DFT results

At the r²SCAN level, an O atom (bonded to 2 In and 1 Ga; 3.31 Å from the defect) at an O vacancy (charge 0; the missing O was bonded to 1 In and 2 Ga; nearest metals Ga at 1.9 Å, In at 2.2 Å, Ga at 3.0 Å, In at 3.0 Å and Zn at 3.5 Å) in amorphous InGaZnO4 (remark: not checked against measurements; a learned potential made the glass; includes a lasting rearrangement of the glass; with the core hole its sign may differ) shows an O 1s binding energy shift without final-state effects, relative to the O average in the defect-free film of 0.08 eV and an initial-state chemical shift of the O 1s XPS binding energy from the same atom's defect-free value of 0.09 eV.